First-principles data

| Compound | Space group | Theory | κL along the highest-κL direction (BTE, HSE06, 300 K) [W/mK] |
|---|---|---|---|
| CuBTeS | Cc | DFT-HSE06 | 7.50 |